When the La_Hf–Ta_Hf complex in monoclinic hafnia (charge -1, spin 1/2, about C1 symmetry, nucleus: Hf with 7 O at 2.04 to 2.24 Å, 3.5 Å from the atom with the most spin) is calculated with DD-PBE0 on HSE06 geometries (remark: hardly checked against measurements for such a metal; the isotropic part lacks core polarization), the ¹⁷⁷Hf Fermi contact hyperfine interaction is 5.75 MHz and the dipolar ¹⁷⁷Hf hyperfine coupling constant T (A∥ = a_iso + 2T) is -0.23 MHz.